{"compound": "Ru2Al3", "space_group": "I4/mmm", "system": "free-standing 2.86 nm thick (001) film, 20 atomic layers, both faces Al-terminated and cut 1.26 Å above the next Ru layer", "method": "RPBE on rescaled r2SCAN geometries", "remark": "this method missed its lab check on elements' work functions", "work function [eV]": 3.22}